{"compound": "AgBiAsI", "space_group": "R3m, #160", "system": "(11-20) face, 12.5 Å film", "method": "PBE", "remark": "doubtful: the cells may differ in a second way, such as a distortion that only some of them made, so their differences needn't come from the stated change", "ionization energy [eV]": 4.92}
{"compound": "rhombohedral SbI3", "space_group": "R-3", "system": "sheet, 2 layers", "method": "HSE06", "ionization energy [eV]": 6.49}
{"compound": "SnGeSb₂Te₅", "space_group": "Cm, #8", "system": "(010) face, 12.4 Å film", "method": "PBEsol", "ionization energy [eV]": 4.48}
{"compound": "CuPt-ordered InAlP₂", "space_group": "R3m, #160", "system": "(11-20) face, 4.0 Å film", "method": "HSE06@PBE", "ionization energy [eV]": 6.20}
{"compound": "wurtzite InN", "space_group": "P6₃mc, #186", "system": "(10-10) face, 9.2 Å film", "method": "PBE", "ionization energy [eV]": 5.00}
{"compound": "MgZnO2", "space_group": "P3m1", "system": "(11-20) surface, 4.9 Å film", "method": "HSE06@PBE", "ionization energy [eV]": 7.14}
{"compound": "HfSSe", "space_group": "P3m1, #156", "system": "free-standing 2D crystal, 1 layer", "method": "RPBE", "ionization energy [eV]": 5.66}
{"compound": "AuInSeTe", "space_group": "R3m, #160", "system": "(11-20) face, 6.8 Å film", "method": "PBE", "ionization energy [eV]": 4.89}
{"compound": "hexagonal Gd2O3", "space_group": "P-3m1", "system": "(0001) surface, 5.8 Å film", "method": "LDA", "ionization energy [eV]": 6.07}
{"compound": "Si", "space_group": "C2/m, #12", "system": "(001) face, 7.9 Å film, hydrogen-capped", "method": "revPBE", "ionization energy [eV]": 4.95}
{"compound": "barium strontium fluoride (BaSrF₄)", "space_group": "R-3m, #166", "system": "(11-20) face, 8.6 Å film", "method": "PBEsol", "ionization energy [eV]": 6.06}
{"compound": "tin oxide (SnO)", "space_group": "Pmn2₁, #31", "system": "free-standing 2D crystal, 2 layers", "method": "PBE+D3(BJ)", "ionization energy [eV]": 5.13, "experiment": "SnO (P4/nmm): ionisation energy 4.65 eV (film, p-type, measured in air, photoelectron spectroscopy in air)"}
{"compound": "TlInS₂-II", "space_group": "R-3m, #166", "system": "(11-20) face, 5.8 Å film", "method": "HSE06@PBE", "ionization energy [eV]": 5.31}
{"compound": "WMoSe3Te", "space_group": "Pmn21", "system": "sheet, 1 layer", "method": "PBE+D3(BJ)", "remark": "doubtful", "ionization energy [eV]": 5.24}
{"compound": "copper indium aluminum oxide (Cu₂InAlO₄)", "space_group": "C2/m, #12", "system": "(010) face, 6.1 Å film", "method": "RPBE", "ionization energy [eV]": 4.44}
{"compound": "NaCrSe2", "system": "(11-20) film, about 8 Å thick (on the ordered crystal's own axes)", "method": "HSE06", "ionization energy [eV]": 5.09}
{"compound": "Bi₃SbTe₆", "space_group": "Cm, #8", "system": "free-standing 2D crystal, 2 layers", "method": "PBE+D4", "remark": "doubtful", "ionization energy [eV]": 4.93}
{"compound": "hafnium titanium oxide (HfTiO₄)", "space_group": "Pmn2₁, #31", "system": "(100) face, 5.8 Å film", "method": "PBE", "ionization energy [eV]": 7.69}
{"compound": "RbFeMo2O8", "space_group": "P-3m1", "system": "(10-10) surface, 9.7 Å film", "method": "PBEsol+U", "remark": "doubtful", "ionization energy [eV]": 5.23}
{"compound": "Sb₄Se₅S", "space_group": "Pmn2₁, #31", "system": "free-standing 2D crystal, 1 layer", "method": "PBE+D3(BJ)", "remark": "doubtful", "ionization energy [eV]": 5.17}
{"compound": "magnesium zinc oxide (MgZn₃O₄)", "space_group": "R3m, #160", "system": "(11-20) face, 6.4 Å film", "method": "PBE+D3(BJ)", "ionization energy [eV]": 5.77}
{"compound": "hafnium tin oxide (HfSnO₄)", "space_group": "C2/m, #12", "system": "(100) face, 15.8 Å film", "method": "r2SCAN", "ionization energy [eV]": 6.20}
{"compound": "Zn₂SSe", "space_group": "R3m, #160", "system": "(11-20) face, 3.9 Å film", "method": "HSE06@PBE", "ionization energy [eV]": 6.68}
{"compound": "NbS₂Cl₂", "space_group": "C2/m, #12", "system": "free-standing 2D crystal, 1 layer", "method": "r2SCAN", "ionization energy [eV]": 5.88}
{"compound": "AlBN₂", "system": "film, in (11-20) orientation,, about 8 Å thick ({110} on the underlying cubic axes)", "method": "PBE", "ionization energy [eV]": 4.99}
{"compound": "Li2TiF6", "space_group": "P42/mnm", "system": "(001) surface, 13.4 Å film", "method": "LDA", "ionization energy [eV]": 8.27}
{"compound": "scandium indium nitride (Sc₃InN₄)", "space_group": "R-3m, #166", "system": "(11-20) face, 6.4 Å film", "method": "PBEsol", "ionization energy [eV]": 4.02}
{"compound": "tungsten molybdenum oxide (WMoO₆)", "space_group": "Pm, #6", "system": "free-standing 2D crystal, 2 layers", "method": "LDA", "remark": "doubtful", "ionization energy [eV]": 7.72}
{"compound": "GeAs", "system": "free-standing 2D crystal", "method": "r2SCAN+rVV10", "ionization energy [eV]": 5.52}
{"compound": "gallium aluminum arsenide (Ga₄AlAs₅)", "space_group": "Cm, #8", "system": "(010) face, 4.0 Å film", "method": "r2SCAN", "ionization energy [eV]": 5.53}
{"compound": "MgZnSe2", "space_group": "P3m1", "system": "(11-20) surface, 8.2 Å film", "method": "HSE06@PBE", "ionization energy [eV]": 6.70}
{"compound": "Al₂NP", "space_group": "R3m, #160", "system": "(11-20) face, 3.4 Å film", "method": "HSE06", "ionization energy [eV]": 6.46}